Calculated properties

According to DFT-r2SCAN, hexagonal BaVSe3 [P63/mmc] has a states at the Fermi level of 0.49 per eV per atom.
At the DFT-r2SCAN level, HgIn$_{3}$Ir [Pm$\bar{3}$m] shows a states at the Fermi level of 0.24 per eV per atom.
At the DFT-r2SCAN level, As$_{4}$IrLa$_{2}$Pd$_{3}$ [P$\bar{4}$m2] shows a states at the Fermi level of 0.34 per eV per atom.
At the DFT-r2SCAN level, WCo3Ni4 [I4/mmm] shows a states at the Fermi level of 0.71 per eV per atom.
According to DFT-r2SCAN, Pd$_{4}$Si$_{2}$Sr$_{3}$ [C2/m] has a states at the Fermi level of 0.48 per eV per atom.
At the DFT-r2SCAN level, Au$_{3}$Ba$_{2}$In$_{4}$Sn [P$\bar{4}$m2] shows a states at the Fermi level of 0.49 per eV per atom.
At the DFT-r2SCAN level, Ca2RhO4 [Pbam] shows a states at the Fermi level of 0.20 per eV per atom.
According to r²SCAN+rVV10, CsS$_{8}$Ta$_{4}$ [R$\bar{3}$m] has a states at the Fermi level of 0.58 per eV per atom.